First-principles data

Q: What does r2SCAN on HSE06 geometries give for a Rh-on-Hf substitution in monoclinic hafnia [P2$_1$/c, no. 14] (charge +2, spin 3/2, about C1 symmetry, nucleus: O with 1 Rh at 2.13 Å and 3 Hf at 2.20 to 2.45 Å, 2.13 Å from the atom with the most spin) (remark: a lower, rearranged state exists)?
A: The ¹⁷O quadrupole coupling constant is -4.28 MHz and the spin density integrated over the atom's Voronoi cell is 0.064 electrons.

Q: What does r2SCAN on HSE06 geometries give for the complex formed by a Zr-on-Si substitution and a Zr-on-Si substitution in low quartz (silica) (charge +1, spin 1/2, about C1 symmetry, nucleus: O with 1 Si at 1.62 Å and 1 Zr at 1.90 Å, 2.51 Å from the atom with the most spin)?
A: The ¹⁷O quadrupole coupling constant is -2.38 MHz and the spin density integrated over the atom's Voronoi cell is 0.052 electrons.

Task: estimate the r2SCAN on HSE06 geometries result for the complex formed by the H interstitial and an Al-on-Ti substitution in rutile titanium dioxide (charge -1, spin 1/2, about C1 symmetry, nucleus: O with 3 Ti at 1.87 to 2.03 Å, 2.03 Å from the atom with the most spin, the lower in isotropic coupling's size of 2 such) (remark: the sign means little, as η is near 1).
Answer: ¹⁷O quadrupole coupling constant 1.23 MHz

Q: What does r2SCAN on HSE06 geometries give for an Au-on-Hf substitution in HZO [Pc, no. 7] (polar orthorhombic phase, Hf and Zr in alternate (001) planes, charge 0, spin 1/2, about C1 symmetry, nucleus: O with 2 Hf at 2.04 to 2.12 Å and 1 Zr at 2.16 Å, 2.52 Å from the atom with the most spin)?
A: The ¹⁷O quadrupole coupling constant is 1.24 MHz and the spin density integrated over the atom's Voronoi cell is 0.061 electrons.

Task: estimate the DFT-HSE06 result for the complex formed by a Mg-on-Al substitution and a Ga-on-Al substitution in alpha-aluminum oxide [R$\bar{3}$c, no. 167] (charge +1, spin 1, about C1 symmetry, nucleus: O with 4 Al at 1.88 to 2.05 Å, 7.2 Å from the atom with the most spin) (remark: the sign means little, as η is near 1).
Answer: ¹⁷O quadrupole coupling constant -1.33 MHz and asymmetry parameter η 0.90

Task: estimate the r2SCAN on HSE06 geometries result for an Ag-on-Mg substitution in rock-salt magnesium oxide (charge 0, spin 1/2, about D4h symmetry, nucleus: O with 5 Mg at 1.99 to 2.12 Å and 1 Ag at 2.26 Å, 2.26 Å from the atom with the most spin, mean of 4 alike).
Answer: ¹⁷O quadrupole coupling constant -0.98 MHz and spin density integrated over the atom's Voronoi cell 0.045 electrons

Task: estimate the r2SCAN on HSE06 geometries result for a La-on-Hf substitution in hafnon (hafnium silicate) (charge +1, spin 1, about C1 symmetry, nucleus: O with 1 Si at 1.60 Å, 1 Hf at 2.12 Å and 1 La at 2.44 Å, 2.41 Å from the atom with the most spin) (remark: the defect's images may have set the spin's place).
Answer: ¹⁷O quadrupole coupling constant 3.54 MHz and spin density integrated over the atom's Voronoi cell 0.106 electrons

Task: estimate the DD-PBE0 on HSE06 geometries result for the complex formed by a Ti-on-Zr substitution and a N-on-O substitution in monoclinic zirconium dioxide [P2$_1$/c, no. 14] (charge 0, spin 1/2, on the O site with 3 Zr at a mean 2.09 Å, about C1 symmetry, nucleus: O with 3 Zr at 2.03 to 2.18 Å, 2.82 Å from the atom with the most spin) (remark: this charge is never the stable one; the sign means little, as η is near 1).
Answer: ¹⁷O quadrupole coupling constant -0.78 MHz